CoZnGe (Cmce, No. 64) by DFT (r2SCAN) → shear modulus 24 GPa, Young's modulus 66 GPa
U4ZrTi (Pmmm, No. 47) by DFT (PBE) → volume 19.7 Å³ per atom
ThTl2Po3 (C2/m, No. 12) by r²SCAN+rVV10 → volume 38.8 Å³ per atom
NaEuHf2O6 (Cmmm, No. 65) by DFT (PBEsol) → energy to lift an f electron into the empty bands, in the Hubbard-I limit 8.9 eV